r2SCAN+SOC run on YMnRhGe2 (I-4m2) finished: magnetic anisotropy constant = 0.029 MJ/m³, magnetic anisotropy energy = 0.016 meV per magnetic atom
r2SCAN+rVV10 run on K6AuI5 (C2/m) finished: field gradient Vzz (Au) = 0.127 ×10²¹ V/m², field gradient's asymmetry (Au) = 0.97, quadrupole coupling size (Au) = 1.68 MHz, highest NQR line (Au) = 0.960 MHz
r2SCAN with HSE06's shift run on amorphous Si16As5Te56Se23 (remark: a learned potential made the glass; this method failed a lab check: Tauc gap, between like materials) finished: computed Tauc gap = 0.931 eV
r2SCAN run on WCo₂Ir (Ama2) finished: field gradient Vzz (Ir) = -10.9 ×10²¹ V/m², field gradient's asymmetry (Ir) = 0.21, quadrupole coupling size (Ir) = 215 MHz, highest NQR line (Ir) = 108 MHz
HSE06+SOC run on Bi8Te9 (R-3m) finished: undoped Seebeck coefficient with scattering by density of states (300 K) = 8 μV/K
r2SCAN run on Mg₂Zn₃SeS₄ (I-4m2) finished: rms displacement at 298 K (Mg, c) = 0.112 Å, rms displacement at 298 K (Mg, perpendicular to c) = 0.115 Å, rms displacement at 298 K (Zn, c) = 0.111 Å, rms displacement at 298 K (Zn, perpendicular to c) = 0.106 Å, rms displacement at 298 K (Se, c) = 0.103 Å, rms displacement at 298 K (Se, perpendicular to c) = 0.114 Å
r2SCAN run on Cl as an interstitial at the interface of WSi2(110) on Si(111), 1.95×10¹⁴ per cm² (remark: another sort of site lies lower; the contact is strongly strained; a lone dopant may differ; an idealized interface; this method failed its lab check) finished: energy relative to the main interface site (as an interstitial, in the interior of Si) = 2.08 eV, energy relative to the main interface site (in place of Si, in the second atomic layer of Si) = -0.70 eV, energy relative to the main interface site (as an interstitial, in the interface) = 0.00 eV, energy relative to the main interface site (as an interstitial, in the interior of WSi2) = 9.38 eV, energy relative to the main interface site (in place of Si, in the interior of WSi2) = 4.39 eV
r2SCAN+SOC run on YMnIr (Imma) finished: magnetic anisotropy constant = 1.88 MJ/m³, magnetic anisotropy energy = 0.63 meV per magnetic atom
r2SCAN+rVV10 run on CaSn₅Te₆ (C2/m), T/K = 300 finished: median free path (heat carriers) = 2.5 nm, median speed (heat carriers) = 1.4 km/s, median lifetime (heat carriers) = 1.6 ps
r2SCAN+rVV10 run on Sr₃Ir (Cmcm) finished: field gradient Vzz (Ir) = -5.17 ×10²¹ V/m², field gradient's asymmetry (Ir) = 0.58, quadrupole coupling size (Ir) = 102 MHz, highest NQR line (Ir) = 53.8 MHz
r2SCAN run on Zr2Ir3Ga (P63/mmc) finished: quadrupole coupling size (Ir) = 432 MHz, highest NQR line (Ir) = 222 MHz
r2SCAN run on Y₄IrSe₃ (Cmmm), iridium-193 Mössbauer spectra finished: quadrupole splitting (Ir) = 1.93 mm/s, field gradient Vzz (Ir) = 11.2 ×10²¹ V/m², field gradient's asymmetry (Ir) = 0.87
r2SCAN run on Sc₀.₉Ta₀.₁O₁.₆ gate dielectric on 4H-SiC (remark: a learned potential made the glass) finished: insulator density = 4.354 g/cm³, insulator's optical permittivity = 4.284
r2SCAN+SOC run on K₂S₅ (P2₁2₁2₁) finished: undoped conductivity over relaxation time (c, 900 K) = 6e-05 ×10¹⁸ per Ω m s
r2SCAN run on Ca₂Pt₃AuGa₄ (P-4m2) finished: field gradient Vzz (Au) = 16.7 ×10²¹ V/m², field gradient's asymmetry (Au) = 0.00
r2SCAN+rVV10 run on PdSO₃ (P2₁/m), T/K = 600 finished: median free path (heat carriers) = 13 nm, median lifetime (heat carriers) = 3.3 ps
r2SCAN run on ZnPtIrO₆ (P-31c) finished: quadrupole coupling size (Ir) = 134 MHz, highest NQR line (Ir) = 66.9 MHz
r2SCAN run on Ca₂IrC (P4/mmm) finished: field gradient Vzz (Ir) = -88.8 ×10²¹ V/m², field gradient's asymmetry (Ir) = 0.00
PBEsol, Reuss's bound at 300 K, on the crystal relaxed again in that run on rhombohedral GeTe finished: bulk modulus = 40 GPa; vs experiment: bulk modulus = 49.9 GPa
HSE06+SOC run on LaMgB₃O₇ (Cmme), electrons in the conduction band finished: highest power factor over relaxation time (300 K) = 17 ×10¹⁰ W/(m K² s), highest power factor over relaxation time (600 K) = 36 ×10¹⁰ W/(m K² s), highest power factor over relaxation time (900 K) = 48 ×10¹⁰ W/(m K² s)
r2SCAN run on SrPdIrO₆ (P-31c), iridium-193 Mössbauer spectra finished: quadrupole splitting (Ir) = 1.54 mm/s, field gradient Vzz (Ir) = 9.98 ×10²¹ V/m², field gradient's asymmetry (Ir) = 0.00
r2SCAN+rVV10 with HSE06 band edges run on 1L-Bi₂Te₂S/1L-GeBi₂Te₄ (remark: this method failed a lab check: barrier for holes) finished: hole barrier from the lower sheet into the upper = 0.259 eV
r2SCAN with HSE06 band edges run on Ga₂AsSb(001)/Ru₂Si interface (remark: this method failed a lab check: a barrier's change between two contacts on one III–V crystal; this method failed a lab check: a barrier's change between two nitrides or other such compounds on Si or Ge) finished: electron barrier = 0.03 eV, hole barrier = 0.39 eV
r2SCAN run on Sr₃Au₂In₇ (R-3m), gold-197 Mössbauer spectra finished: quadrupole splitting (Au) = -1.08 mm/s, field gradient Vzz (Au) = -10.2 ×10²¹ V/m², field gradient's asymmetry (Au) = 0.00